DFT results

Calculations on Na2W2O7 (space group Cmce) with r2SCAN yield a W–O nearest-neighbor distance of 1.74 angstrom and a Na–O nearest-neighbor distance of 2.35 angstrom.